Computed values

Task: estimate the r2SCAN result for Ta₃MnRu₄(011) surface (space group Pmmm) (terminated by a half layer of MnRu, with TaRu beneath).
Answer: work function Φ 3.99 eV

Q: What does r2SCAN give for the (100) surface of U4Tc7Si6 (space group Im-3m) (ending in Tc5Si4 over Si)?
A: The work function Φ is 4.49 eV.

Q: What does r2SCAN give for Cr₂VTe₄(001) surface (space group C2/m) (terminated by a half layer of Cr, with Te beneath)?
A: The work function Φ is 4.58 eV.

Q: What does r2SCAN give for V₃C₂(101̄0) surface (space group R3̄c) (V₃C₂-terminated, with V₃C₂ beneath)?
A: The work function Φ is 3.84 eV.

Task: estimate the r²SCAN+rVV10 result for La₂PS(100) surface (space group P4/mmm) (terminated by a half layer of LaP, with LaS beneath).
Answer: work function Φ 2.68 eV

Task: estimate the r2SCAN result for InCr₂Se₄(311) surface (space group Fd3̄m) (terminated by Cr (out of 3 Cr), with 2 Se beneath).
Answer: work function Φ 4.47 eV

Q: What does r2SCAN give for Y₃Zn₃Al₂(010) surface (space group Cmcm) (terminated by 2 Y, with 2 Zn beneath)?
A: The work function Φ is 3.15 eV.

Task: estimate the r2SCAN result for SrLaPd₄In₂(101̄0) surface (space group P6̄m2) (SrPd₂-terminated, with LaPd₂ beneath).
Answer: work function Φ 3.21 eV